Calculated properties

Within ωB97M-V//ωB97X-D3(BJ), the gas-phase ligand-exchange reaction Ta(CH3)3Cl2 + GeH4 → TaH(CH3)3Cl + GeH3Cl is found to have an Eckart tunneling coefficient of the highest-lying transition state at 100 °C of 1, an Eckart tunneling coefficient of the highest-lying transition state at 200 °C of 1, an Eckart tunneling coefficient of the highest-lying transition state at 300 °C of 1 and an Eckart tunneling coefficient of the highest-lying transition state at 400 °C of 1. Within PW6B95-D3(BJ)//ωB97X-D3(BJ), gas-phase ligand exchange between Co(TMEDA)Cl2 and SiH(CH3)3 to give CoH(TMEDA)Cl and SiCl(CH3)3 (tmeda: tetramethylethylenediamine) (remark: not checked against measurements) is found to have a ΔH_rxn at 298 K of 71.2 kJ/mol. Within r2SCAN+rVV10//rev-vdW-DF2, the reaction Co(tmeda)Cl* → CoCl* + tmeda* on Co(0001) (tmeda: tetramethylethylenediamine) (remark: this method puts whole depositions too far uphill; a pose with a barely broken bond is lower) is found to have a ΔE of reaction with adsorbates at infinite separation of 0.47 eV. An O atom (bonded to 1 In, 2 Ga and 1 Zn; 2.72 Å from the defect) at interstitial H (charge -1; as H on metal; nearest metals In at 1.9 Å, In at 2.0 Å, Ga at 3.0 Å, Ga at 3.2 Å and In at 3.4 Å) in non-crystalline In–Ga–Zn oxide with [In]:[Ga]:[Zn] = 2:3:1 was studied in LAK on r2SCAN geometries (remark: such values missed their lab check; a learned potential made the glass; the structure isn't a minimum in HSE06; usually not the lowest form at this charge; the sign means little, as η is near 1), where its ¹⁷O quadrupolar coupling constant C_Q equals -2.77 MHz. The reaction Hf(CH3COO)3* + F* + CH3COOH(g) → Hf(CH3COO)4* + HF(g) at a top Hf atom (originally bonded to 6 F) on (100) HfF4 surface (surface area of 1.52 nm² per cell) was studied in ωB97M-V//r2SCAN+rVV10 (remark: not checked against measurements; a state may be metastable), where its ΔE of ligand uptake equals 0.84 eV. Within RPBE on r2SCAN geometries, vacancy-assisted Ir migration in RhSi (Pnma, orthorhombic) (at a Rh lattice site with a paired Rh vacancy, cell axes ordered b < a < c) (remark: not checked against measurements) is found to have an impurity–vacancy binding energy (positive if attractive) of 0.14 eV. Within harmonic transition-state theory on RPBE//rev-vdW-DF2, Rh(cycloocta-1,5-diene)(C5H5)_ads → Rh(cyclo[CH2CH2CHCHCH2CHCHCH])(C5H5)_ads + H_ads on the (100) facet of rhodium (cod: 1,5-cyclooctadiene) (remark: an adsorbate's ring lies on the surface, and has nearly left its metal) is found to have a log₁₀(k_−1/s⁻¹), reverse step, per site with θ = 1 for each reacting adsorbate, T = 300 °C of 0.9. The reaction OH* + H2O2 → OOH* + H2O (surface group's replacement) on OH-terminated anatase TiO2(001) with 4.7 terminal OH groups per nm² (A = 1.28 nm² per surface cell) was studied in transition-state theory on RPBE//r2SCAN+rVV10 (remark: not checked against measurements; a higher saddle may lie on the way), where its log k (base 10, s⁻¹) referenced to the adsorbed state, T = 300 °C equals 4.1 and its log k (base 10, s⁻¹) referenced to the adsorbed state, T = 400 °C equals 5.4. An O atom (bonded to 3 In and 1 Ga; 3.30 Å from the defect) at an O vacancy (charge 0; the missing O was bonded to 2 In and 2 Ga; nearest metals Ga at 1.6 Å, In at 2.1 Å, Ga at 2.2 Å, In at 2.4 Å and Ga at 3.4 Å) in indium gallium oxide (amorphous, 2 In per 1 Ga) was studied in r2SCAN meta-GGA (remark: such values missed their lab check; a learned potential made the glass; the structure isn't a minimum in HSE06), where its ¹⁷O quadrupolar coupling constant C_Q equals -2.93 MHz and its EFG asymmetry parameter η equals 0.78. Within HSE06 on r2SCAN+rVV10 geometries, polar orthorhombic (Pca21) Hf0.5Zr0.5O2 with Ba on 3.12% of the cation sites and compensating vacancies on 1.56% of the O sites ((001) film at -1% biaxial strain, one quasi-random Zr16Hf15BaO63 cell, lowest unconstrained path found for polarization reversal in 32 formula units) is found to have a computed Eg (at the transition state) of 5.45 eV. Within GGA-PBEsol, wurtzite AlN with Mg on 25% of the cation sites and Zr on 25% of the cation sites, with the dopants confined to every second basal plane (stress-free, Al24Mg12Zr12N48 cell, single domain) (remark: not checked against measurements) is found to have a piezoelectric stress coefficient e33 of 2.22 C/m2, a piezoelectric stress coefficient e31 of -0.55 C/m2, a piezoelectric stress coefficient e15 of -0.42 C/m2 and an effective e31 of a clamped film of -2.00 C/m2. The recoil ejection of N from the surface of initially adsorbate-free Ru(0001) slab with N added at an areal density of 1.3 nm⁻² (PKA: outermost N with 3 N–Ru bonds to the surface, direction: outward normal, cell: 0.76 nm², temperature: 0 K) was studied in PBEsol on r2SCAN geometries (remark: the same calculation in r2SCAN missed its lab check on differences between elements' cohesive energies), where its rigid dissociation energy for loss of neutral N (no atoms relaxed) equals 7.15 eV. Within r2SCAN+rVV10, a surface Zr atom (bonded to 6 O, and to N of the adsorbate; 1.5 Å below the adsorbate-free surface's top heavy atom) beside intact adsorbed HNMe2 on ZrO2(-111) (monoclinic, hydroxylated, bridging OH at 4.5 nm⁻²) (surface coverage 0.75 nm⁻²) is found to have a shortest Zr-O bond distance of 2.06 Å, a largest bond length d(Zr–O) of 2.33 Å and a surface–adsorbate Zr–N bond length of 2.46 Å. Within r2SCAN+rVV10, a gain peak (mostly the rock of CH3 bonded to N; the lower in wavenumber of 2 such) in the infrared difference spectrum (after less before, reacting groups only, field normal to the surface, 20 cm-1 line width) of the step SiMe3(NMe2) → SiMe3* + NMe2* on bare MgO(100) (1.4 nm² cell) (remark: such values missed their lab check in r2SCAN+rVV10; the product may have lower forms) is found to have a harmonic normal-mode frequency of 1134 cm^-1. Within PBE0-D3(BJ)/SMD//B3LYP-D4, the aqueous cleavage of the In-O bond of InF2(H2O)-OIn(OH)2(H2O) (a cluster model of In2O3) by HF2⁻ (3 further explicit waters, etchant at 1 mol/L, a path on which the metal first binds the new group) (remark: this method missed its lab check; the change with temperature is unreliable; the metal has fewer neighbors than in many solids, so may react far more easily than its film; the metal may hold too few waters; ωB97M-V's barriers on metals are below measured ones; forms with a further bridge, which can be much lower, were left out) is found to have a base-10 logarithm of the per-bond Eyring rate in s⁻¹ at 80 °C and an etchant concentration of 1 mol L⁻¹ of 5.6. Within r2SCAN meta-GGA, interstitial P in Ta2N (P-31m) (P takes a site of N and pushes that atom out, under 1 bar each of PH3 and H2, if no compound forms) (remark: not checked against measurements; the lowest interstitial has a host atom off its site, which may take a high barrier to reach; in the undisturbed crystal it would dissolve less, bind to vacancies more strongly and perhaps move faster) is found to have a log10 of the equilibrium concentration of dissolved P in atoms per host atom at 100 °C of -30.3, a log10 of the equilibrium concentration of dissolved P in atoms per host atom at 400 °C of -16.6 and a log10 of the equilibrium concentration of dissolved P in atoms per host atom at 800 °C of -10.1. the reaction Ni(acac)2* → Ni(acac)* + acac* on Al/Ni-terminated NiAl(110) precovered with 7.3 CH3 per nm² (1.64 nm² cell, acac: acetylacetonate) was studied in r2SCAN+rVV10//rev-vdW-DF2 (remark: the same calculation in rev-vdW-DF2 missed its lab check on clean surfaces' barriers; the layer rearranges into a higher form than its reference, and a lower one may exist; getting through the layer probably has a higher barrier; DFT didn't follow the whole path; it binds differently on the clean surface; the clean surface's value is doubtful), where its TS energy shift, covered minus clean surface, gas-referenced equals 1.01 eV. An O atom (bonded to 2 In and 1 Ga; 2.56 Å from the defect) at interstitial H (charge +1; as a hydroxyl; nearest metals Ga at 2.4 Å, In at 2.6 Å, In at 2.7 Å, In at 3.0 Å and Ga at 3.1 Å) in amorphous In-Ga oxide (In:Ga = 1:2) was studied in LAK on r2SCAN geometries (remark: such values missed their lab check; a learned potential made the glass), where its ¹⁷O quadrupolar coupling constant C_Q equals 5.22 MHz. Within r2SCAN meta-GGA, a Zn atom (bonded to 4 O; 3.79 Å from the defect) at interstitial H (charge -1; as a hydroxyl; nearest metals Zn at 2.4 Å, Zn at 2.4 Å, Zn at 2.4 Å, Zn at 2.7 Å and Ga at 2.9 Å) in amorphous Ga-Zn oxide (Ga:Zn = 1:2) (remark: such values missed their lab check; a learned potential made the glass; it may ionize in a larger cell; metals trap two of the electrons, and in HSE06 such forms are almost never as stable as charge +1; includes a lasting rearrangement of the glass) is found to have a ⁶⁷Zn NQCC (C_Q) of -10.5 MHz and an EFG asymmetry parameter η of 0.84. Within LAK with a full core hole on r2SCAN geometries, an O atom (neighbours Ga at 1.88 Å (which has 4 O), Ga at 1.96 Å (5 O), In at 2.20 Å (5 O), Zn at 2.37 Å (5 O)) in non-crystalline In–Ga–Zn oxide with [In]:[Ga]:[Zn] = 1:3:2 (sample 5, generated by quenching, no defect introduced, smeared by 1 eV, energy axis anchored to the peak position measured for ZnO) (remark: such values missed their lab check; a learned potential made the glass) is found to have an oxygen K-edge photoabsorption onset (defined by σ reaching 0.25 Mb) of 532.12 eV, an intensity-weighted mean energy of the O K-edge absorption (528–548 eV) of 538.67 eV, an O K-edge XANES peak energy (peak 1 of 3) of 533.6 eV, a hν at the 2nd of 3 O K-edge absorption maxima of 536.3 eV and a hν at O K-edge XAS peak 3 of 3 of 540.7 eV. An ordered monolayer of the alkyne C8H6 (R-C≡CH → RCC* + ½ H2, R = phenyl) on adsorbate-free Ta(110) surface (4.35 molecules per square nanometre, with 2 in the computational cell) was studied in rev-vdW-DF2 (remark: this kind of calculation missed its lab check; such tilts were far too large), where its average inclination of the tails to the substrate normal equals 13.5 °. Within rev-vdW-DF2, the band of the C-O stretch of O bonded to C and two W (the higher in wavenumber of 2 such; one mode per cell) at the reacting site after the step Mo(CO)6 → Mo(CO)5* + CO* on bare tungsten (110) substrate (in-plane cell area of 1.1 nm²) (remark: the product may have lower forms) is found to have a ⟨d⟩ of the stretching bonds of 1.283 Å. Within r2SCAN on HSE06 geometries, a Se substitutional on N (Se_N) in beta-Si3N4 (-2 charge state, spin-1/2, at the N site with 3 Si neighbors at an average distance of 1.74 Å, near-C1 symmetry) (remark: this charge is never the stable one) is found to have a total nitrogen spin population of 0.24 electrons, a total selenium spin population of 0.13 electrons and a total silicon spin population of 0.62 electrons. A Ga atom (bonded to 3 As at 2.46 to 2.51 Å and 1 Ga at 2.49 Å; bonded to the added Ga; 6.5 Å into the Al0.25Ga0.75As from the interface) at Ga on As's site (charge -1; spin moment 1 μB; 4.9 Å into the Al0.25Ga0.75As from the interface) in a stack of pseudomorphic Al0.25Ga0.75As/GaAs(001) was studied in HSE06 ΔSCF (remark: atoms' shifts narrowly missed their lab check; one small model of the interface; the alloy is an ordered stand-in; the mean of any spin-split line; not converged with the cell's size; includes this model's interface dipole), where its Ga 2p BE shift (reference: mean line position inside defect-free GaAs) equals -0.78 eV. Within r2SCAN with semicore states, an O atom (bonded to 1 In, 1 Ga and 1 Zn at 1.94 to 2.03 Å) in non-crystalline In–Ga–Zn oxide with [In]:[Ga]:[Zn] = 3:2:1 (defect-free quenched configuration #3) (remark: such values missed their lab check; a learned potential made the glass) is found to have a ¹⁷O quadrupolar coupling constant C_Q of 3.75 MHz. A Zn atom (in C2H5Zn; bonded to C, and to As of the surface) of the adsorbed product of the step ZnEt2 → ZnEt* + Et* on pristine InAs(110) (surface coverage 0.64 nm⁻²) was studied in r2SCAN on r2SCAN+rVV10 geometries (remark: the product may have lower forms), where its Bader charge on Zn in the ground state equals 0.62 e, its final-state Bader charge of Zn, including the core-hole charge equals 0.99 e and its Bader electrons gained by the adsorbate upon core-hole creation (overestimates the charge transfer) equals 0.46. The etch step F(g) → F (on the site's own Si), with the surface's Si-Si parted (the first reaction of F• near the Si-Ge dimer bond of (*GeF)(*Si)2SiF) on (100)-(2×1) Si0.5Ge0.5 with one F on each dimer atom (Si site with starting neighbours F 1.59 Å, Si 2.35 Å, Si 2.36 Å, Ge 2.47 Å, cell area 1.22 nm²) was studied in rev-vdW-DF2//r2SCAN+rVV10 (remark: r2SCAN+rVV10 missed its lab check on barriers; a barrierless path may exist; a lower path may exist; another bond may react more easily; its electronic state is in doubt; one random arrangement of the alloy; semilocal DFT tends to lower or remove radicals' barriers; the etchant has already bound at the start; the saddle covers only part of the step; the saddle may be that of another motion), where its reverse barrier from an intermediate equals 0.71 eV. Within PBEsol on HSE06 geometries, Mg on C's site next to O on C's site in C (Fd-3m) (charge +1, spin 3/2, about Cs symmetry) (remark: the ground state is unsure) is found to have a total carbon spin population of 2.76 electrons, a total magnesium spin population of 0.13 electrons and a total oxygen spin population of 0.11 electrons. Al on La's site next to a vacancy of O in hexagonal La2O3 (P-3m1) (charge +1, at a 6-fold site of O, C1 but nearly Cs symmetry, local vibrational mode: the 4th highest of 4, mainly a stretch of O-Al) was studied in r2SCAN meta-GGA (remark: its lab check passed, but had no case like this), where its mode frequency (harmonic) equals 608 cm^-1. An O atom (bonded to 3 In; to 4 In without the defect; 2.61 Å from the defect) at an O vacancy (charge +2; the missing O was bonded to 4 In; nearest metals In at 2.3 Å, In at 2.4 Å, In at 2.5 Å, In at 2.8 Å and Zn at 3.4 Å) in indium zinc oxide (amorphous, 2 In per 1 Zn) was studied in r2SCAN meta-GGA (remark: not checked against measurements; a learned potential made the glass; without the cell's charged background, about 0.2 eV higher per unit of positive charge; with the core hole its sign may differ), where its initial-state oxygen 1s core-electron binding energy minus its mean value in the film without defects equals -0.53 eV and its O 1s binding energy shift in the initial-state approximation, relative to the same atom without the defect equals 0.06 eV. Within r2SCAN meta-GGA, interstitial Fe (Fe_i) in m-HfO2 (total spin moment of 3 μB in the +1 charge state and 2 μB in the 0 charge state) (remark: the carrier changes its orbital on the way; one vibration describes it poorly; the host also self-traps holes; such barriers missed their lab check, and real ones can be far lower) is found to have a Marcus-theory energy barrier to hole capture, initial charge 0 of 1.84 eV. Within PBE0-D3(BJ)//ωB97X-D3(BJ) (ωB97X-V for some structures), the gas-phase ligand-exchange reaction MoF5 + SiH(CH3)3 → MoHF4 + SiF(CH3)3 (remark: not checked against measurements) is found to have an activation enthalpy at 298 K relative to the separated reactants on the doublet surface of 6.8 kJ/mol.